Simulation summary

With GGA-PBEsol, we obtain for the point defect C_Zn in wurtzite ZnO (q = +2, with off-site relaxation of the carbon atom) a distance r(C–O) to the nearest O (counting atoms neighbouring C or its initial position) of 1.31 Å, a C–O distance for the 2nd to 3rd nearest O atoms among the neighbors of C and of its initial site of 1.32 Å and an interatomic distance between C and the 4th nearest of the oxygen atoms neighboring it or its starting position of 2.61 Å.
With GGA-PBEsol, we obtain for the point defect C_Zr in monoclinic ZrO2 (neutral charge state, relaxed off-site C, interstitial-vacancy-like configuration) an interatomic distance between C and the 7th nearest of the oxygen atoms neighboring it or its starting position of 3.32 Å, a C–O stretching force constant for the 7th nearest O among the neighbors of C and of its initial site of -0.6 eV/Å², an interatomic distance between C and the 8th nearest of the oxygen atoms neighboring it or its starting position of 3.35 Å and a C–O stretching force constant for the 8th nearest O among the neighbors of C and of its initial site of -0.5 eV/Å².